{"compound": "PtSb2Zr6", "space_group": "P-62m, No. 189", "system": "+3.6% biaxial strain parallel to (11-20)", "method": "SevenNet-l3i5 (machine-learned potential)", "remark": "without LO-TO splitting", "highest zone-center phonon [cm⁻¹]": 204}
{"compound": "Bi2Ca2SSr2", "space_group": "I4/mmm, No. 139", "method": "rev-vdW-DF2", "lowest optical phonon at the zone centre (negative if imaginary) [cm⁻¹]": 49.21}
{"compound": "HgGa4P4Te", "space_group": "R3m", "method": "PET-OMat-S (machine-learned potential)", "remark": "without LO-TO splitting", "highest zone-center phonon [cm⁻¹]": 357}
{"compound": "AlGaSSeTe", "space_group": "P1, No. 1", "method": "HSE06", "volume [Å³ per atom]": 26.7}
{"compound": "Pt2Se6Sn", "space_group": "C2/m, No. 12", "method": "LDA", "formation energy [eV per atom]": -0.37}
{"compound": "MnFe2Sn", "space_group": "Fm-3m", "method": "SevenNet-l3i5 (machine-learned potential)", "remark": "not the ground state", "shear modulus (Hill average) [GPa]": 38.75, "Young's modulus (Hill average) [GPa]": 106.4, "elastic constant C11 [GPa]": 174.5, "elastic constant C12 [GPa]": 122.3, "elastic constant C44 [GPa]": 50.51, "Poisson's ratio (Hill average)": 0.373}
{"compound": "AlGaNP", "space_group": "I-4m2, No. 119", "method": "r2SCAN", "density of states within about 0.4 eV of the Fermi level [states/eV per atom]": 0.285, "highest zone-centre vibration of the computed cell [cm⁻¹]": 486.9}
{"compound": "ScNi2Pb", "space_group": "Fm-3m", "method": "r2SCAN", "remark": "without LO-TO splitting", "highest zone-center phonon [cm⁻¹]": 223}
{"compound": "AlO7ScSi2", "space_group": "C2, No. 5", "method": "r2SCAN", "hole mass (harmonic mean over directions) [m_e]": 2.498}
{"compound": "MoAs2", "space_group": "C2/m", "system": "-0.8% biaxial strain in the (001) plane", "method": "r2SCAN", "density of states within about 0.2 eV of the Fermi level [states/eV per atom]": 0.302, "energy relative to the unstrained cell [meV/atom]": 1.926, "mean in-plane stress, positive in tension [GPa]": -2.452}
{"compound": "Au2MgS4", "space_group": "I4_1/a, No. 88", "method": "HSE06", "volume [Å³ per atom]": 19.3}
{"compound": "SrAg2Zn", "space_group": "R3m", "method": "rMS-RPBEl", "density of states within about 0.2 eV of the Fermi level [states/eV per atom]": 0.426, "mean Fermi velocity [10⁵ m/s]": 7.936}
{"compound": "As4Cd3HgSb4", "space_group": "R3m, No. 160", "system": "+1.5% biaxial strain parallel to (0001)", "method": "CHGNet 0.3.0 (machine-learned potential)", "remark": "doubtful: it relaxed to a cell whose proportions differ from the given one's by over 8%", "volume [Å³ per atom]": 27.7}
{"compound": "Li2SSe3SiSr", "space_group": "Cm, No. 8", "method": "evGW@r2SCAN", "calculated smallest direct gap [eV]": 4.104}
{"compound": "LaLiMgPd2", "space_group": "I-4m2, No. 119", "method": "OFR2", "formation energy [eV per atom]": -0.60}
{"compound": "Cr4VZr", "space_group": "F-43m, No. 216", "method": "MACE-MPA-0 (machine-learned potential)", "formation energy [eV per atom]": 0.05}
{"compound": "CMgN2", "space_group": "Pnma, No. 62", "method": "DD-RSH-CAM", "calculated band gap [eV]": 7.20}
{"compound": "Hg3Se4Zn", "space_group": "I-42m, No. 121", "method": "HISS", "calculated band gap [eV]": 0.74}
{"compound": "CdHgS2", "space_group": "P3m1", "method": "LDA", "formation energy [eV per atom]": -0.47}
{"compound": "Al5BiAs2Se3", "space_group": "Pmm2", "method": "SevenNet-l3i5 (machine-learned potential)", "shear modulus (Hill average) [GPa]": 17.03, "Young's modulus (Hill average) [GPa]": 44.23, "highest zone-centre vibration of the computed cell [cm⁻¹]": 382.0, "energy of mixing from Al5As3Se3 and Al5Bi3Se3 in the Pmm2 structure [meV/atom]": 26.02, "Poisson's ratio (Hill average)": 0.298, "longitudinal speed of sound in a polycrystal [km/s]": 3.804}
{"compound": "B2In3P2Sb3", "space_group": "R3m, No. 160", "method": "r2SCAN", "lowest optical phonon at the zone centre (negative if imaginary) [cm⁻¹]": 25.03}
{"compound": "CdHgSTe", "space_group": "Pmm2, No. 25", "system": "-0.8% biaxial strain parallel to (001)", "method": "r2SCAN", "remark": "without LO-TO splitting", "highest zone-center phonon [cm⁻¹]": 258}
{"compound": "As8GeSe8Sn7", "space_group": "P2, No. 3", "system": "P = 3 GPa", "method": "rVV10", "lowest optical phonon at the zone centre (negative if imaginary) [cm⁻¹]": 23.76}
{"compound": "infinite-layer SrCuO2", "space_group": "P4/mmm", "system": "-0.8% biaxial strain in the (001) plane", "method": "PBEsol", "lowest optical phonon at the zone centre (negative if imaginary) [cm⁻¹]": 148.9}
{"compound": "quaternary Heusler CoFeMnSi", "method": "BEEF-vdW", "bulk modulus [GPa]": 226}
{"compound": "BrCa2Cl7", "space_group": "P1, No. 1", "method": "PBEsol", "calculated band gap [eV]": 2.34}
{"compound": "Hg4SSeTe2", "space_group": "P3m1", "method": "PET-MAD-S 1.6 (machine-learned potential)", "formation energy [eV per atom]": -0.20}
{"compound": "TiW4", "space_group": "R-3m, No. 166", "method": "r2SCAN", "lowest optical phonon at the zone centre (negative if imaginary) [cm⁻¹]": 159.6}
{"compound": "WRh", "space_group": "P4/mmm", "method": "sX-LDA", "density of states within about 0.2 eV of the Fermi level [states/eV per atom]": 0.400, "mean Fermi velocity [10⁵ m/s]": 9.174}
{"compound": "Bi6CaIn3Sr2", "space_group": "C2/m, No. 12", "method": "r2SCAN", "volume [Å³ per atom]": 31.0}
{"compound": "O8TiZn6", "space_group": "Fm-3m, No. 225", "method": "B1WC", "calculated band gap [eV]": 2.95}
{"compound": "MgCd2Zn3O6", "space_group": "P3m1", "method": "PBEsol", "elastic constant C44 [GPa]": 22.25, "Poisson's ratio (Hill average)": 0.390, "longitudinal speed of sound in a polycrystal [km/s]": 5.290, "transverse speed of sound in a polycrystal [km/s]": 2.248, "elastic Debye temperature [K]": 320.7}